{"formula": "CuBS2", "sg": "I-42d", "case": "Se substituting for B, 1 in 10", "xc": "r2SCAN+D3(BJ)", "net spin moment of the cell [μB]": 1, "largest spin moment on one atom [μB]": 0.188}
{"formula": "RhIr2Te6", "sg": "C2/m", "case": "Bi substituting for Ir, 1 in 12", "xc": "DFT-LDA", "density of states within about 0.4 eV of the Fermi level [states/eV per atom]": 0.362}
{"formula": "CaB2C2", "sg": "#140", "xc": "HSE06 hybrid DFT", "calculated band gap [eV]": 1.03}
{"formula": "titanium(II) telluride", "sg": "#109", "case": "Te_i (q = 0), 36-atom cell, Te-rich", "xc": "AM05", "remark": "doubtful: it includes the strain energy of another functional's geometry", "defect formation energy [eV]": 4.37}